- hexagonal Be<sub>3</sub>ScN<sub>3</sub> (space group P6<sub>3</sub>/mmc): r2SCAN, harmonic lowest optical phonon at Γ (negative if imaginary) by r2SCAN 127 cm⁻¹, highest phonon at Γ without the LO shift by r2SCAN 1122 cm⁻¹, lowest phonon among the waves that double the cell (negative if imaginary) by r2SCAN 78 cm⁻¹, most imaginary phonon (negative, or 0 if there is none) by r2SCAN 0 cm⁻¹, top of the phonon spectrum by r2SCAN 1124 cm⁻¹, mean phonon frequency by r2SCAN 530 cm⁻¹
- (001)-oriented tetragonal SrY<sub>2</sub>Ga<sub>2</sub>O<sub>5</sub>S<sub>2</sub> surface (space group I4/mmm): r2SCAN+rVV10 ionization potential 6.9 eV
- Fe5GeSi2 (space group Cmcm), (110) surface: DFT-r2SCAN surface energy 1.8 J/m²
- (100)-oriented monoclinic TlIn<sub>2</sub>F<sub>7</sub> surface (space group C2/m): r2SCAN+rVV10 surface energy 0.5 J/m²
- MnGeO4 (space group Cmmm): DFT-r2SCAN volume 9 Å³ per atom
- rhombohedral K<sub>12</sub>Hg<sub>2</sub>AsTe<sub>5</sub> (space group R-3m): r2SCAN+rVV10 shear modulus 8 GPa, Young's modulus 21 GPa
- tetragonal Zr<sub>8</sub>Ge<sub>8</sub>Sb<sub>2</sub>AsTe<sub>5</sub> (space group P4mm): DFT-r2SCAN shear modulus 67 GPa, Young's modulus 163 GPa
- cubic MnRhTe (space group F-43m): DFT-r2SCAN largest atomic moment 4.06 μB, magnetisation 0.83 T, size of the spin polarisation at Fermi level 65 %, lead of parallel spins over the best other order 21 meV per magnetic atom
- tetragonal GeSiSe<sub>4</sub> (space group I-4), As<sub>Se</sub>: the study of a defect (r2SCAN, along one configuration coordinate) room-temperature width of the acceptor's emission band 0.42 eV, defect's Huang-Rhys factor 22.2
- (10-11)-oriented rhombohedral Y<sub>3</sub>Si<sub>2</sub> surface (space group R-3): DFT-r2SCAN surface energy 1.1 J/m²
- orthorhombic LiB<sub>6</sub>C (space group Amm2): DD-r2SCANH excess of the least direct gap over the band gap by DD-r2SCANH 0.22 eV
- triclinic In<sub>17</sub>PaMo<sub>2</sub>TcO<sub>36</sub> (space group P1): DFT-HSE06 calculated band gap 2.3 eV
- rhombohedral LaThB<sub>4</sub>C<sub>2</sub> (space group R-3m): DFT-r2SCAN volume 13 Å³ per atom
- SrCaSi (space group P4/nmm): r2SCAN+rVV10 shear modulus 22 GPa, Young's modulus 54 GPa
- orthorhombic LiCuO<sub>2</sub> (space group Cmcm): DFT-HSE06 calculated band gap 2.3 eV
- (111)-oriented monoclinic Fe<sub>5</sub>SiN<sub>6</sub> surface (space group C2): DFT-r2SCAN surface energy 1.8 J/m²
- MnIrGa (space group P63/mmc): DFT-r2SCAN volume 15 Å³ per atom
- orthorhombic ScCoSi (space group Pnma): DFT-r2SCAN density 4.92 g/cm³, energy above competing phases 46 meV/atom, cohesive energy 5.21 eV/atom, states at Fermi level 0.51 per eV per atom
- ZnBeSe2 (space group Pmc21), (140) surface: DFT-r2SCAN surface energy 0.4 J/m²
- (105)-oriented tetragonal TiNbMo surface (space group I4mm): DFT-r2SCAN surface energy 2.3 J/m²
- La3GdO4Cl4 (space group Pmm2): an estimate of Ce³⁺'s light (r2SCAN+U ΔSCF and a learned potential's force constants, scaled to measurement) estimated energy of Ce³⁺'s 5d-4f emission 3.23 eV
- Ta7Nb6Te26 (space group Ama2), (100) surface: r2SCAN+rVV10 ionization potential 5.2 eV
- orthorhombic RuSbAs (space group Pmn2<sub>1</sub>): DFT-r2SCAN volume 19 Å³ per atom
- tetragonal GaZr<sub>4</sub>Sn<sub>3</sub>Te<sub>2</sub>S<sub>2</sub> (space group P-42m): DFT-r2SCAN density 7.01 g/cm³, energy above competing phases 101 meV/atom, cohesive energy 4.73 eV/atom, states at Fermi level 0.22 per eV per atom